Compound, Symmetry, System, Functional, Remark, Result
Ag2ZnSiTe4, "I-42m, #121", n-type conduction, HSE06+SOC, -, Seebeck coefficient at 900 K (doping 1e+18 per cm³) -484 μV/K; Seebeck coefficient at 900 K (doping 1e+19 per cm³) -327 μV/K; Seebeck coefficient at 900 K (doping 1e+20 per cm³) -172 μV/K
GaRhS3, "Pnma, #62", n-type conduction, r²SCAN+SOC, -, Seebeck coefficient at 900 K (doping 1e+18 per cm³) -814 μV/K; Seebeck coefficient at 900 K (doping 1e+19 per cm³) -616 μV/K; Seebeck coefficient at 900 K (doping 1e+20 per cm³) -418 μV/K; Seebeck coefficient at 900 K (doping 1e+21 per cm³) -224 μV/K
C18H26K2N2O4S4, "P-1, #2", n-type conduction, r²SCAN+SOC, -, Seebeck coefficient at 900 K (doping 1e+18 per cm³) -760 μV/K; Seebeck coefficient at 900 K (doping 1e+19 per cm³) -562 μV/K; Seebeck coefficient at 900 K (doping 1e+20 per cm³) -363 μV/K; Seebeck coefficient at 900 K (doping 1e+21 per cm³) -163 μV/K
La3YS6, "R-3, #148", n-type conduction, r²SCAN+SOC, -, Seebeck coefficient at 900 K (doping 1e+18 per cm³) -756 μV/K; Seebeck coefficient at 900 K (doping 1e+19 per cm³) -557 μV/K; Seebeck coefficient at 900 K (doping 1e+20 per cm³) -358 μV/K; Seebeck coefficient at 900 K (doping 1e+21 per cm³) -154 μV/K
ThZr2F12, C2/m, holes, HSE06+SOC, "The holes are so heavy that they may hop rather than move in bands, which the calculation assumes", Seebeck coefficient at 900 K (doping 1e+18 per cm³) 855 μV/K; Seebeck coefficient at 900 K (doping 1e+19 per cm³) 657 μV/K; Seebeck coefficient at 900 K (doping 1e+20 per cm³) 458 μV/K; Seebeck coefficient at 900 K (doping 1e+21 per cm³) 257 μV/K
YWN3, "C2/c, #15", n-type conduction, HSE06+SOC, -, Seebeck coefficient at 900 K (doping 1e+18 per cm³) -786 μV/K; Seebeck coefficient at 900 K (doping 1e+19 per cm³) -588 μV/K; Seebeck coefficient at 900 K (doping 1e+20 per cm³) -390 μV/K; Seebeck coefficient at 900 K (doping 1e+21 per cm³) -194 μV/K
ScNb3(PO4)6, "R3, #146", n-type conduction, r²SCAN+SOC, "The electrons are so heavy that they may hop rather than move in bands, which the calculation assumes", Seebeck coefficient at 900 K (doping 1e+18 per cm³) -797 μV/K; Seebeck coefficient at 900 K (doping 1e+19 per cm³) -599 μV/K; Seebeck coefficient at 900 K (doping 1e+20 per cm³) -400 μV/K; Seebeck coefficient at 900 K (doping 1e+21 per cm³) -199 μV/K
ordered SnSe0.25S0.75, "Pm, #6", hole carriers, r²SCAN+SOC, "The undoped crystal's own electrons and holes change the coefficient by 10 μV/K or more up to 10¹⁸ per cm³ at 900 K, and the second set's often at heavier doping and lower temperature too. Those values hang on the gap, and on giving electrons and holes the same relaxation time. r2SCAN usually makes a gap too narrow. HSE06 gives these bands a gap of 0.99 eV", Seebeck coefficient at 900 K (doping 1e+18 per cm³) 382 μV/K; Seebeck coefficient at 900 K (doping 1e+19 per cm³) 400 μV/K; Seebeck coefficient at 900 K (doping 1e+20 per cm³) 211 μV/K; Seebeck coefficient at 900 K (doping 1e+21 per cm³) 98 μV/K
In2GeSe, "I-42d, #122", n-type conduction, r²SCAN+SOC, "The undoped crystal's own electrons and holes change the coefficient by 10 μV/K or more up to 10¹⁸ per cm³ at 600 K and up to 10¹⁸ at 900 K, and the second set's often at heavier doping and lower temperature too. Those values hang on the gap, and on giving electrons and holes the same relaxation time. r2SCAN usually makes a gap too narrow. HSE06 gives these bands a gap of 0.43 eV", Seebeck coefficient at 900 K (doping 1e+18 per cm³) -94 μV/K; Seebeck coefficient at 900 K (doping 1e+19 per cm³) -94 μV/K
NdSF, "P4/nmm, #129", n-type conduction, HSE06, -, Seebeck coefficient at 900 K (doping 1e+18 per cm³) -525 μV/K; Seebeck coefficient at 900 K (doping 1e+19 per cm³) -328 μV/K; Seebeck coefficient at 900 K (doping 1e+20 per cm³) -148 μV/K
Rb2PtC2, P-3m1, holes, r²SCAN+SOC, "The undoped crystal's own electrons and holes change the coefficient by 10 μV/K or more up to 10¹⁹ per cm³ at 900 K, and the second set's often at heavier doping and lower temperature too. Those values hang on the gap, and on giving electrons and holes the same relaxation time. r2SCAN usually makes a gap too narrow. HSE06 gives these bands a gap of 1.49 eV", Seebeck coefficient at 900 K (doping 1e+18 per cm³) 276 μV/K; Seebeck coefficient at 900 K (doping 1e+19 per cm³) 525 μV/K; Seebeck coefficient at 900 K (doping 1e+20 per cm³) 340 μV/K; Seebeck coefficient at 900 K (doping 1e+21 per cm³) 134 μV/K
KNaMoO2F4, "P4/nmm, #129", n-type conduction, r²SCAN+SOC, "The electrons are so heavy that they may hop rather than move in bands, which the calculation assumes", Seebeck coefficient at 900 K (doping 1e+18 per cm³) -814 μV/K; Seebeck coefficient at 900 K (doping 1e+19 per cm³) -616 μV/K; Seebeck coefficient at 900 K (doping 1e+20 per cm³) -417 μV/K; Seebeck coefficient at 900 K (doping 1e+21 per cm³) -214 μV/K